Simulation summary

tetragonal RhCu₂Al₃ (P4/mmm, tetragonal), Si_Al (next to 6 Al, 4 Cu and 4 Rh), 1 in 12 | HSE06 | density of states N(E) averaged over approximately EF ± 0.4 eV 0.277 states/eV per atom
orthorhombic Sr₂Ag₃AlSn₄ (C222, orthorhombic), K_Sr, 1 in 6 | PBEsol | density of states N(E) averaged over approximately EF ± 0.4 eV 0.285 states/eV per atom
rhombohedral Ca₃Ni₇Si₂ (R3̄m, rhombohedral) | HSEsol | density of states N(E) averaged over approximately EF ± 0.4 eV 0.351 states/eV per atom
hexagonal Y₂Cu₂Te (P6̄m2, hexagonal), Co_Cu (site 2 of 2), 1 in 12 | GAM | density of states N(E) averaged over approximately EF ± 0.4 eV 0.649 states/eV per atom